DFT results

- a free-standing (001) film of 6 cation layers cut from monoclinic (P21/c) ZrO2, 2×1 cell, bare, doped with 1 Nb for Zr and 1 N for O per 54 Å² cell, dopants in the second cation layer: r²SCAN on r²SCAN+rVV10 geometries (remark: not checked against measurements) energy of solution of Nb from monoclinic NbON, releasing monoclinic ZrO2 0.328 eV per Nb, doping-induced change in the vacuum level difference (dopant-side surface minus opposite surface) 0.15 eV